Computed values

Crystal & Symmetry & Case & Method & Energy relative to the unstrained cell [meV/atom] & Mean in-plane stress, positive in tension [GPa] \\
\hline
wurtzite-stannite copper cadmium germanium sulfide & Pmn2_1 & (010)-plane biaxial strain: +0.5% & r2SCAN meta-GGA & 0.334 & 0.640 \\
cubic perovskite strontium tin oxide & - & (111)-plane biaxial strain: +1.5% & CHGNet 0.3.0 (machine-learned potential) & 4.231 & 3.064 \\
Sb4S3 & R-3m & +1% biaxial strain in the (0001) plane & r2SCAN+rVV10 & 1.237 & 0.793 \\
MnFe5CoNi & Immm & (001)-plane biaxial strain: -1.5% & MEAM (force field) & 2.053 & -1.743 \\